{"compound": "surface-bound atomic nitrogen on ruthenium (10-11)", "system": "adsorbate density 10.6 N nm⁻² (7/cell), lowest-energy position of the weakest-bound atom, remaining adsorbates on the surface", "method": "rev-vdW-DF2", "remark": "metastable, as a structure with two adatoms bonded lies lower", "lowest of three vibrational eigenfrequencies with only the N atom free to move [cm⁻¹]": 304, "vibrational wavenumber of N in the frozen host (intermediate mode of three) [cm⁻¹]": 415, "ν_max(N) (highest of 3 modes, fixed host) [cm⁻¹]": 431}
{"compound": "transition state for N diffusion into Si-terminated ZrSi2(021)", "system": "axes c < a < b, the most weakly bound atom of an adsorbed layer of 4.9 N atoms/nm² (3 per cell), with the others left on the surface, between its most stable site up to 2.58 Å deep and that 2.58 to 5.16 Å deep", "method": "rev-vdW-DF2", "frozen-host vibration frequency of the nitrogen atom for the softer of its two modes transverse to the path [cm⁻¹]": 270, "higher frequency of the two N modes orthogonal to the reaction coordinate in a rigid host [cm⁻¹]": 855}
{"compound": "interstitial nitrogen just below the silicon-terminated (10-12) surface of NbSi2", "system": "4.9 N/nm² adlayer (5 per cell), weakest-bound atom placed in its most stable position at most 2.15 Å beneath the surface, all others adsorbed", "method": "rev-vdW-DF2", "lowest of three vibrational eigenfrequencies with only the N atom free to move [cm⁻¹]": 380, "vibrational wavenumber of N in the frozen host (intermediate mode of three) [cm⁻¹]": 494, "ν_max(N) (highest of 3 modes, fixed host) [cm⁻¹]": 628}
{"compound": "subsurface N_i beneath Co/Si-terminated CoSi(100)", "system": "1.3 N nm⁻², minimum-energy site for 2.15 Å ≤ depth ≤ 4.3 Å", "method": "rev-vdW-DF2", "lowest of three vibrational eigenfrequencies with only the N atom free to move [cm⁻¹]": 421, "vibrational wavenumber of N in the frozen host (intermediate mode of three) [cm⁻¹]": 619, "ν_max(N) (highest of 3 modes, fixed host) [cm⁻¹]": 836}
{"compound": "the transition state for diffusion of N into the Mo(100) surface", "system": "1.3 N atoms/nm², between its most stable site up to 2.15 Å deep and that 2.15 to 4.3 Å deep", "method": "rev-vdW-DF2", "frozen-host vibration frequency of the nitrogen atom for the softer of its two modes transverse to the path [cm⁻¹]": 560, "higher frequency of the two N modes orthogonal to the reaction coordinate in a rigid host [cm⁻¹]": 662}